* GdNi₄Sn in Cmmm, no. 65: PET-OMat-S (machine-learned potential) G_Hill 58.38 GPa, modulus of elasticity (Hill average) 151.8 GPa, Poisson's ratio νH in the Hill approximation 0.300, polycrystalline P-wave velocity 4.728 km s⁻¹, aggregate shear-wave velocity VS 2.526 km s⁻¹, elastic-constant Debye temperature TD 337.3 K
* Ba₂ZnCuP₂ in P-6m2, no. 187: PET-OMat-S (machine-learned potential) G_Hill 31.03 GPa, modulus of elasticity (Hill average) 77.98 GPa, C11 98.33 GPa, C12 26.46 GPa, C13 37.62 GPa, C33 80.31 GPa
* NbRuSi in I4mm, no. 107: PET-OMat-S (machine-learned potential) G_Hill 80.08 GPa, modulus of elasticity (Hill average) 212.5 GPa, C11 359.2 GPa, C12 128.5 GPa, C13 137.9 GPa, C33 313.9 GPa
* AuCuGa₂Te₄ in I-42m, no. 121: WC G_Hill 20.94 GPa, modulus of elasticity (Hill average) 55.85 GPa, C11 74.17 GPa, C12 45.87 GPa, C13 47.49 GPa, C33 72.88 GPa
* CaIr₂SiPb in I4mm, no. 107: PET-OMAD-S (machine-learned potential) G_Hill 47.51 GPa, modulus of elasticity (Hill average) 123.0 GPa, C11 175.0 GPa, C12 83.39 GPa, C13 68.41 GPa, C33 125.9 GPa
* AlGa₃O₄F₄ in P-6m2, no. 187: SevenNet-0 (machine-learned potential) G_Hill 62.61 GPa, modulus of elasticity (Hill average) 164.4 GPa, C11 231.4 GPa, C12 150.6 GPa, C13 40.99 GPa, C33 393.0 GPa
* MgSc₂Al in Fm-3m, no. 225: PET-OMAD-S (machine-learned potential) G_Hill 37.67 GPa, modulus of elasticity (Hill average) 93.72 GPa, C11 79.78 GPa, C12 51.58 GPa, C44 70.92 GPa, Poisson's ratio νH in the Hill approximation 0.244
* CuNb₂Sb₃ in P-4m2, no. 115: PET-OMAD-S (machine-learned potential) G_Hill 69.76 GPa, modulus of elasticity (Hill average) 176.6 GPa, C11 179.0 GPa, C12 112.1 GPa, C13 80.70 GPa, C33 226.1 GPa
* CaAgGaTe₃ in Cm, no. 8: PET-MAD-S 1.6 (machine-learned potential) (remark: doubtful: the cell is unstable against strain in DFT) G_Hill 5.04 GPa, modulus of elasticity (Hill average) 14.44 GPa, Poisson's ratio νH in the Hill approximation 0.432, polycrystalline P-wave velocity 2.974 km s⁻¹, aggregate shear-wave velocity VS 1.026 km s⁻¹, elastic-constant Debye temperature TD 106.5 K
* LiScTe₂ in R-3m, no. 166: PET-MAD-S 1.6 (machine-learned potential) G_Hill 22.08 GPa, modulus of elasticity (Hill average) 55.59 GPa, C11 78.09 GPa, C12 22.86 GPa, C13 22.08 GPa, C33 58.76 GPa
* Lu₃As₂S in P-3m1, no. 164: MACE-MPA-0 (machine-learned potential) G_Hill 56.01 GPa, modulus of elasticity (Hill average) 137.9 GPa, C11 157.5 GPa, C12 43.89 GPa, C13 56.93 GPa, C33 140.0 GPa
* MgLa₄Zn in P4/mmm, no. 123: PET-MAD-S 1.6 (machine-learned potential) G_Hill 15.56 GPa, modulus of elasticity (Hill average) 39.70 GPa, C11 50.99 GPa, C12 29.49 GPa, C13 22.42 GPa, C33 30.16 GPa